First-principles data

Within r²SCAN, Sc6Rh2Ga [No. 71] is found to have an unscreened Drude plasma frequency ħω_p of 1.56 eV, a smallest principal value of unscreened ħω_p of 1.32 eV, an energy of the lowest plasmon mode of 12.90 eV, a quasi-static Q_LSPR (−ε1/ε2) at 633 nm of 0.12, an absorptance averaged over the solar spectrum in the opaque limit of 43 % and a daylight transmittance of a 10 nm film of 26 %.
Within r²SCAN, Y3Pt5Si [No. 74] is found to have an unscreened Drude plasma frequency ħω_p of 3.23 eV, a smallest principal value of unscreened ħω_p of 2.61 eV, an energy of the lowest plasmon mode of 13.72 eV, a quasi-static Q_LSPR (−ε1/ε2) at 633 nm of 0.09, an absorptance averaged over the solar spectrum in the opaque limit of 43 % and a daylight transmittance of a 10 nm film of 30 %.
Within r²SCAN, Sr2GaSi3 [No. 69] is found to have an unscreened Drude plasma frequency ħω_p of 4.29 eV, a smallest principal value of unscreened ħω_p of 2.88 eV, an energy of the lowest plasmon mode of 1.91 eV, a spectral width of the transmission window above the plasmon of 0.00 eV, an absorptance averaged over the solar spectrum in the opaque limit of 47 % and a daylight transmittance of a 10 nm film of 57 %.
Within r²SCAN, Hf4CS5 [No. 12] is found to have an unscreened Drude plasma frequency ħω_p of 3.31 eV, a smallest principal value of unscreened ħω_p of 2.13 eV, an energy of the lowest plasmon mode of 1.33 eV, a spectral width of the transmission window above the plasmon of 0.41 eV, an absorptance averaged over the solar spectrum in the opaque limit of 62 % and a daylight transmittance of a 10 nm film of 34 %.
SrRhCuIn [No. 160] was studied in r²SCAN, where its unscreened Drude plasma frequency ħω_p equals 5.12 eV, its smallest principal value of unscreened ħω_p equals 2.93 eV, its energy of the lowest plasmon mode equals 11.07 eV, its quasi-static Q_LSPR (−ε1/ε2) at 633 nm equals 0.43, its absorptance averaged over the solar spectrum in the opaque limit equals 40 % and its daylight transmittance of a 10 nm film equals 43 %.
Zr3TiAu4 [No. 99] was studied in r²SCAN, where its unscreened Drude plasma frequency ħω_p equals 3.96 eV, its smallest principal value of unscreened ħω_p equals 3.44 eV, its energy of the lowest plasmon mode equals 13.32 eV, its absorptance averaged over the solar spectrum in the opaque limit equals 45 %, its daylight transmittance of a 10 nm film equals 19 % and its hyperbolic spectral bandwidth Δ(ħω) equals 0.00 eV.
Ca2InGe [No. 38] was studied in r²SCAN, where its unscreened Drude plasma frequency ħω_p equals 2.60 eV, its smallest principal value of unscreened ħω_p equals 1.17 eV, its energy of the lowest plasmon mode equals 11.85 eV, its interband transition threshold equals 0.41 eV, its absorptance averaged over the solar spectrum in the opaque limit equals 54 % and its daylight transmittance of a 10 nm film equals 27 %.
Within r²SCAN, Ru2PdZn9 [No. 123] is found to have an unscreened Drude plasma frequency ħω_p of 4.16 eV, a smallest principal value of unscreened ħω_p of 3.83 eV, an energy of the lowest plasmon mode of 14.75 eV, a quasi-static Q_LSPR (−ε1/ε2) at 633 nm of 0.19, an absorptance averaged over the solar spectrum in the opaque limit of 41 % and a daylight transmittance of a 10 nm film of 33 %.
Within r²SCAN, Ca3AgAu3 [No. 44] is found to have an unscreened Drude plasma frequency ħω_p of 4.36 eV, a smallest principal value of unscreened ħω_p of 3.69 eV, an energy of the lowest plasmon mode of 8.08 eV, a quasi-static Q_LSPR (−ε1/ε2) at 633 nm of 0.73, an absorptance averaged over the solar spectrum in the opaque limit of 38 % and a daylight transmittance of a 10 nm film of 41 %.
Within r²SCAN, CaLaPt8B2 [No. 191] is found to have an unscreened Drude plasma frequency ħω_p of 3.94 eV, a smallest principal value of unscreened ħω_p of 3.41 eV, an energy of the lowest plasmon mode of 21.55 eV, a quasi-static Q_LSPR (−ε1/ε2) at 633 nm of 0.16, an absorptance averaged over the solar spectrum in the opaque limit of 41 % and a daylight transmittance of a 10 nm film of 27 %.
5H-CaAlSi [No. 187] was studied in r²SCAN, where its unscreened Drude plasma frequency ħω_p equals 3.29 eV, its smallest principal value of unscreened ħω_p equals 2.06 eV, its energy of the lowest plasmon mode equals 13.85 eV, its absorptance averaged over the solar spectrum in the opaque limit equals 55 %, its daylight transmittance of a 10 nm film equals 40 % and its hyperbolic spectral bandwidth Δ(ħω) equals 0.00 eV.
Within r²SCAN, Ag2Zn2Ga [No. 127] is found to have an unscreened Drude plasma frequency ħω_p of 6.87 eV, a smallest principal value of unscreened ħω_p of 6.56 eV, an energy of the lowest plasmon mode of 10.47 eV, a quasi-static Q_LSPR (−ε1/ε2) at 633 nm of 1.7, an absorptance averaged over the solar spectrum in the opaque limit of 17 % and a daylight transmittance of a 10 nm film of 17 %.
La2Au4AlGe3 [P-4m2] was studied in r²SCAN, where its unscreened Drude plasma frequency ħω_p equals 4.44 eV, its smallest principal value of unscreened ħω_p equals 3.54 eV, its energy of the lowest plasmon mode equals 13.06 eV, its absorptance averaged over the solar spectrum in the opaque limit equals 44 %, its daylight transmittance of a 10 nm film equals 23 % and its hyperbolic spectral bandwidth Δ(ħω) equals 0.00 eV.
Within r2SCAN+rVV10, NpPo [No. 166] is found to have an unscreened Drude plasma frequency ħω_p of 2.56 eV, a smallest principal value of unscreened ħω_p of 2.39 eV, an energy of the lowest plasmon mode of 11.06 eV, an absorptance averaged over the solar spectrum in the opaque limit of 56 %, a daylight transmittance of a 10 nm film of 53 % and a hyperbolic spectral bandwidth Δ(ħω) of 0.00 eV.
Na2BaCd2Sn2 [No. 166] was studied in r²SCAN, where its unscreened Drude plasma frequency ħω_p equals 1.64 eV, its smallest principal value of unscreened ħω_p equals 1.26 eV, its energy of the lowest plasmon mode equals 9.74 eV, its absorptance averaged over the solar spectrum in the opaque limit equals 54 %, its daylight transmittance of a 10 nm film equals 26 % and its hyperbolic spectral bandwidth Δ(ħω) equals 0.00 eV.
Within r²SCAN, Mg2Pt2Zn [No. 71] is found to have an unscreened Drude plasma frequency ħω_p of 6.50 eV, a smallest principal value of unscreened ħω_p of 5.27 eV, an energy of the lowest plasmon mode of 10.75 eV, a quasi-static Q_LSPR (−ε1/ε2) at 633 nm of 0.21, an absorptance averaged over the solar spectrum in the opaque limit of 39 % and a daylight transmittance of a 10 nm film of 42 %.
Within r²SCAN, MoNiIr [No. 44] is found to have an unscreened Drude plasma frequency ħω_p of 5.67 eV, a smallest principal value of unscreened ħω_p of 3.78 eV, an energy of the lowest plasmon mode of 12.87 eV, a quasi-static Q_LSPR (−ε1/ε2) at 633 nm of 0.01, an absorptance averaged over the solar spectrum in the opaque limit of 34 % and a daylight transmittance of a 10 nm film of 11 %.
Within r²SCAN, PtAl3 [No. 63] is found to have an unscreened Drude plasma frequency ħω_p of 5.38 eV, a smallest principal value of unscreened ħω_p of 4.54 eV, an energy of the lowest plasmon mode of 18.20 eV, a quasi-static Q_LSPR (−ε1/ε2) at 633 nm of 0.16, an absorptance averaged over the solar spectrum in the opaque limit of 38 % and a daylight transmittance of a 10 nm film of 19 %.
Within r2SCAN+rVV10, La3BiTe2 [No. 164] is found to have an unscreened Drude plasma frequency ħω_p of 3.71 eV, a smallest principal value of unscreened ħω_p of 3.36 eV, an energy of the lowest plasmon mode of 1.30 eV, a spectral width of the transmission window above the plasmon of 0.00 eV, an absorptance averaged over the solar spectrum in the opaque limit of 60 % and a daylight transmittance of a 10 nm film of 54 %.
Within r²SCAN, Y2VZnN [No. 123] is found to have an unscreened Drude plasma frequency ħω_p of 2.53 eV, a smallest principal value of unscreened ħω_p of 2.45 eV, an energy of the lowest plasmon mode of 9.21 eV, an absorptance averaged over the solar spectrum in the opaque limit of 49 %, a daylight transmittance of a 10 nm film of 28 % and a hyperbolic spectral bandwidth Δ(ħω) of 0.00 eV.
Within r²SCAN, LaRh4Ga6 [No. 187] is found to have an unscreened Drude plasma frequency ħω_p of 4.29 eV, a smallest principal value of unscreened ħω_p of 3.09 eV, an energy of the lowest plasmon mode of 14.56 eV, a quasi-static Q_LSPR (−ε1/ε2) at 633 nm of 0.32, an absorptance averaged over the solar spectrum in the opaque limit of 34 % and a daylight transmittance of a 10 nm film of 26 %.
Y3Pd20Ge6 [No. 225] was studied in r²SCAN, where its unscreened Drude plasma frequency ħω_p equals 2.83 eV, its quasi-static Q_LSPR (−ε1/ε2) at 633 nm equals 0.30, its absorptance averaged over the solar spectrum in the opaque limit equals 43 %, its daylight transmittance of a 10 nm film equals 35 % and its absorptive part ε2 of the interband dielectric function averaged from 800 to 2500 nm equals 38.
Within r²SCAN, Rh18Zn11B8 [No. 127] is found to have an unscreened Drude plasma frequency ħω_p of 3.48 eV, a smallest principal value of unscreened ħω_p of 1.99 eV, an energy of the lowest plasmon mode of 16.29 eV, a quasi-static Q_LSPR (−ε1/ε2) at 633 nm of 0.01, an absorptance averaged over the solar spectrum in the opaque limit of 43 % and a daylight transmittance of a 10 nm film of 28 %.
Within r²SCAN, YZr4Co5 [No. 123] is found to have an unscreened Drude plasma frequency ħω_p of 3.93 eV, a smallest principal value of unscreened ħω_p of 3.38 eV, an energy of the lowest plasmon mode of 13.95 eV, an absorptance averaged over the solar spectrum in the opaque limit of 49 %, a daylight transmittance of a 10 nm film of 24 % and a hyperbolic spectral bandwidth Δ(ħω) of 0.00 eV.
Within r²SCAN, Li4Ag4Al [I4/mmm] is found to have an unscreened Drude plasma frequency ħω_p of 6.12 eV, a smallest principal value of unscreened ħω_p of 5.98 eV, an energy of the lowest plasmon mode of 8.66 eV, a quasi-static Q_LSPR (−ε1/ε2) at 633 nm of 2.0, an absorptance averaged over the solar spectrum in the opaque limit of 20 % and a daylight transmittance of a 10 nm film of 39 %.
Within r²SCAN, NdNi9Si2 [No. 141] is found to have an unscreened Drude plasma frequency ħω_p of 2.86 eV, a smallest principal value of unscreened ħω_p of 2.27 eV, an energy of the lowest plasmon mode of 15.95 eV, a quasi-static Q_LSPR (−ε1/ε2) at 633 nm of 0.47, an absorptance averaged over the solar spectrum in the opaque limit of 33 % and a daylight transmittance of a 10 nm film of 21 %.
Within r²SCAN, Ca2LaRh [No. 63] is found to have an unscreened Drude plasma frequency ħω_p of 1.91 eV, a smallest principal value of unscreened ħω_p of 1.81 eV, an energy of the lowest plasmon mode of 9.46 eV, a quasi-static Q_LSPR (−ε1/ε2) at 633 nm of 0.05, an absorptance averaged over the solar spectrum in the opaque limit of 44 % and a daylight transmittance of a 10 nm film of 34 %.
MgPt4Ge2 [No. 136] was studied in r²SCAN, where its unscreened Drude plasma frequency ħω_p equals 4.60 eV, its smallest principal value of unscreened ħω_p equals 4.33 eV, its energy of the lowest plasmon mode equals 16.94 eV, its quasi-static Q_LSPR (−ε1/ε2) at 633 nm equals 0.05, its absorptance averaged over the solar spectrum in the opaque limit equals 39 % and its daylight transmittance of a 10 nm film equals 23 %.
Within r²SCAN, TlCd3O4 [Pmn21] is found to have an unscreened Drude plasma frequency ħω_p of 2.45 eV, a smallest principal value of unscreened ħω_p of 2.12 eV, an energy of the lowest plasmon mode of 1.20 eV, an interband transition threshold of 1.71 eV, a spectral width of the transmission window above the plasmon of 0.50 eV and an absorptance averaged over the solar spectrum in the opaque limit of 77 %.
Within r²SCAN, MgZr4Se8 [C2/m] is found to have an unscreened Drude plasma frequency ħω_p of 2.94 eV, a smallest principal value of unscreened ħω_p of 0.83 eV, an energy of the lowest plasmon mode of 1.19 eV, a spectral width of the transmission window above the plasmon of 0.48 eV, an absorptance averaged over the solar spectrum in the opaque limit of 66 % and a daylight transmittance of a 10 nm film of 41 %.
Ba2Rh3InSn4 [No. 115] was studied in r²SCAN, where its unscreened Drude plasma frequency ħω_p equals 3.73 eV, its smallest principal value of unscreened ħω_p equals 2.35 eV, its energy of the lowest plasmon mode equals 11.40 eV, its quasi-static Q_LSPR (−ε1/ε2) at 633 nm equals 0.36, its absorptance averaged over the solar spectrum in the opaque limit equals 42 % and its daylight transmittance of a 10 nm film equals 39 %.
Within r²SCAN, LaAg2In2 [I4/mmm] is found to have an unscreened Drude plasma frequency ħω_p of 5.30 eV, a smallest principal value of unscreened ħω_p of 4.20 eV, an energy of the lowest plasmon mode of 10.65 eV, a quasi-static Q_LSPR (−ε1/ε2) at 633 nm of 0.42, an absorptance averaged over the solar spectrum in the opaque limit of 38 % and a daylight transmittance of a 10 nm film of 34 %.